Simulation summary

O vacancy with 2 H atoms added near the interface between SiO<sub>2</sub> and the polar faces of Al<sub>0.25</sub>Ga<sub>0.75</sub>N, 1.0 Å into the amorphous SiO2 from interface 1, the metal face, (0001), of Al0.25Ga0.75N against SiO2 by r²SCAN (remark: one site in one model; the same calculation in HSE06 missed its lab check) -> ε(+2/0) − E<sub>VBM</sub>, Al<sub>0.25</sub>Ga<sub>0.75</sub>N 1.46 eV
H_i near the Si<sub>3</sub>N<sub>4</sub>/Al<sub>0.25</sub>Ga<sub>0.75</sub>N interface, both polar faces of Al<sub>0.25</sub>Ga<sub>0.75</sub>N, 0.1 Å into the amorphous Si3N4 from interface 2, the N face, (000-1), of Al0.25Ga0.75N against Si3N4, bonded to 1 N at charge +1, bonded to 1 Si at charge -1 by HISS (remark: one site in one model; a metastable level in HSE06; includes a wider rearrangement of the stack; the H stays a proton, with its electrons on the stack's own atoms; its depth differs with its charge; the same calculation in HSE06 missed its lab check) -> ε(0/-1) − E<sub>VBM</sub>, Al<sub>0.25</sub>Ga<sub>0.75</sub>N 2.25 eV
Se_N at an interfacial N dangling bond with three Al back-bonds in Al<sub>2</sub>O<sub>3</sub>/Al<sub>0.25</sub>Ga<sub>0.75</sub>N(0001), 1.3 Å into the Al0.25Ga0.75N from interface 2, the N face, (000-1), of Al0.25Ga0.75N against Al2O3 by r²SCAN (remark: one site in one model; a metastable level in HSE06; the carrier is trapped on other atoms nearby; the same calculation in HSE06 missed its lab check) -> ε(+1/0) − E<sub>VBM</sub>, Al<sub>0.25</sub>Ga<sub>0.75</sub>N 0.12 eV